Computed values

At the DFT-HSE06 level, Pt2In3 (P-3m1) shows an electronic DOS in a window of about ±0.2 eV centered on the Fermi energy of 0.201 states/eV per atom.
At the DFT-PBEsol level, trigonal Be$_5$Hg$_3$S$_7$Se (P3m1) shows a CBM effective mass of 0.18 mₑ.
According to optPBE-vdW, tetragonal Mn$_2$Ni$_5$Pt$_3$ (P4/mmm) has a magnetization M of 0.98 Bohr magnetons per atom.
At the WC level, trigonal NiO$_6$PtSr$_2$ (P$\bar{3}$m1) (at the lattice parameters of Ba$_2$NiPtO$_6$) shows a reciprocal of the direction-averaged inverse hole effective mass of 2.782 mₑ.
According to DFT (LDA), cubic CoNbSi (F$\bar{4}$3m) has a volume per atom of 14.1 Å³ per atom.
At the DFT-r2SCAN level, defect chalcopyrite HgGa2S4 (I-4) shows a length of lattice vector a of 5.586 Å, a lattice constant c of 10.26 Å, a mass density of 4.857 g/cc and an average nearest-neighbor distance of 2.327 Å. In the lab, it shows a = 5.507, c = 10.23 Å (defect chalcopyrite, 298 K) and a density of 4.95 g/cm³ (chalcopyrite type).
According to DFT-PBEsol, trigonal Ag$_3$Au$_3$In$_5$Pt (P3m1) has an electronic DOS in a window of about ±0.4 eV centered on the Fermi energy of 0.394 states/eV per atom.
At the DFT-PBEsol level, monoclinic AlCuRu$_2$ (P2/m) shows an electronic DOS in a window of about ±0.2 eV centered on the Fermi energy of 0.941 states/eV per atom.
According to PET-OMAD-S (machine-learned potential), CaInCl3 (R3m) has a C$_{44}$ of 14.97 GPa, a Hill-averaged Poisson ratio of 0.294, a longitudinal wave velocity of the polycrystalline aggregate of 3.520 km/s, a transverse wave speed c$_T$ in a polycrystalline solid of 1.903 km/s and a Debye temperature from elastic wave velocities of 201.9 K.
According to MACE-MPA-0 (machine-learned potential), monoclinic N$_5$Sb$_3$V (Cm) has an E$_{form}$ of 0.24 eV atom⁻¹.
At the MEAM (force field) level, CoPt2 (I4/mmm) (+2% biaxial strain in the (001) plane) shows a volume per atom of 14.2 Å³ per atom.
According to r²SCAN0, triclinic AgCdCuGeSe$_2$Te$_2$ (P1) (-2% strain applied along the [010] axis) has a calculated bandgap of 1.44 eV.